Computed values

| Crystal | Symmetry | Theory | Remark | net spin moment [μ_B/atom] |
|---|---|---|---|---|
| ScCo47Ga16 | Fmm2, no. 42 | r²SCAN | - | 1.21 |
| Sc2Te3 | Fddd | r2SCAN+rVV10 | - | 0.00 |
| DyMg2Cu9 | P63/mmc, no. 194 | r²SCAN | 4f moments left out | 0.00 |
| MgCd2Se2S | Cmc21, no. 36 | r²SCAN | - | 0.00 |
| Ba16HgMn7I48 | P-1, no. 2 | r2SCAN+U+rVV10 | the magnetic order is undecided | 0.07 |
| HgCd2Se2S | Imm2, no. 44 | r2SCAN+rVV10 | - | 0.00 |
| FePd6Bi | Fm-3m, no. 225 | r²SCAN | - | 0.00 |
| LiLa2S3 | C2/m, no. 12 | r²SCAN | - | 0.00 |
| Th2Cu2In | Cmmm, no. 65 | r²SCAN | - | 0.00 |
| MgHf3N4 | R-3m, no. 166 | r²SCAN | - | 0.00 |
| wadsleyite-type Co2SiO4 | - | r2SCAN+U | - | 0.00 |
| Al4C2SeS | I-4, no. 82 | r²SCAN | - | 0.00 |
| SrEu2Zn | P4/mmm, no. 123 | r2SCAN+rVV10 | - | 0.00 |
| ordered Hf0.5Zr0.5Os | Fm-3m, no. 225 | r2SCAN+rVV10 | - | 0.00 |
| ZnAl10O16 | R3m, no. 160 | r2SCAN+rVV10 | - | 0.00 |
| La3Fe5O12 | Ia-3d, no. 230 | r²SCAN | - | 0.25 |